Computed values

formula & symmetry & theory & density of states within about 0.4 eV of the Fermi level [states/eV per atom] \\
\hline
AuCu3-type LaPb3 & - & LDA & 0.561 \\
CaBe2Ge2 & P4/nmm & PBE & 0.147 \\